Task: estimate the r2SCAN meta-GGA result for an O atom (bonded to 1 In, 1 Ga and 2 Zn at 1.90 to 2.24 Å) in amorphous InGaZnO4 of low density (5.53 g/cm³) (defect-free, quenched sample 6) (remark: such values missed their lab check; a learned potential made the glass).
Answer: quadrupole coupling C_Q of ¹⁷O 2.70 MHz and field-gradient asymmetry η 0.89